Within r2SCAN+D3(BJ), NbSSe5Sn2 (space group P3m1, trigonal) (at 3 GPa) is found to have a computed electronic band gap of 0.0 eV.

Within Stillinger-Weber (force field), CdZn5S6 (space group R3) (+3% uniaxial strain along [11-20]) is found to have a cell volume per atom of 21 Å³/atom.

Within HSE06 hybrid DFT, MgGeAs2 (space group I-42d) (at 2 GPa) is found to have an a-axis lattice constant of 5.903 Å, a unit-cell edge length c of 10.96 Å, a mass density of 4.293 g/cm³, an average nearest-neighbour interatomic distance of 2.456 Å, a shortest As–neighbor distance in the first coordination shell of 2.413 Å and a longest As–neighbour distance in the first coordination sphere of 2.585 Å.

Ti2S2SeTe (space group Cm) (at 1 GPa) was studied in rev-vdW-DF2, where its density of states within about 0.2 eV of the Fermi energy equals 0.332 states/eV per atom.

FeGeMn (space group P6_3/mmc, hexagonal) (at 3 GPa) was studied in OFR2, where its density of states within about 0.2 eV of the Fermi energy equals 0.593 states/eV per atom, its spin polarisation near the Fermi level equals -2.41 % and its maximum spin magnetic moment on a single atom equals 2.480 μ_B.

Within PET-MAD-S 1.6 (machine-learned potential), Cu6Ta7 (space group R-3m, rhombohedral) (+0.5% biaxial strain in the (0001) plane) is found to have a cell volume per atom of 15 Å³/atom.

CoGaMn (space group I4mm, tetragonal) was studied in HSE06 hybrid DFT (remark: doubtful), where its ΔHf equals -0.3 eV per atom.

Within DFT (PBEsol), Ta2W2Ir (space group I4/mmm) (remark: without LO-TO splitting) is found to have a highest Γ-point phonon frequency of 194 1/cm.

CClF3 (Freon 13) (space group Cmc2_1, orthorhombic) (at 4.5 GPa) was studied in HSE06+D3, where its computed Eg^dir equals 8.803 eV.

Within DFT (PBEsol), Sc3CoRh2Pt6 (space group C2/m) (-2.4% biaxial strain in the (001) plane) is found to have a net magnetic moment μ of 0.1 μ_B/atom.

V4Mo3Co (space group P4/mmm) was studied in r2SCAN meta-GGA, where its density of states within about 0.2 eV of the Fermi energy equals 0.764 states/eV per atom, its spin polarisation near the Fermi level equals 28.20 % and its maximum spin magnetic moment on a single atom equals 1.496 μ_B.

Within HSE06 hybrid DFT, IrSn2 (space group Fm-3m) (+1.5% biaxial strain in the (110) plane, other dimensions held) is found to have a computed electronic band gap of 0.0 eV. Experimentally, unstrained IrSn2 (Fm-3m) has a band gap of 0 eV (a metal, no gap).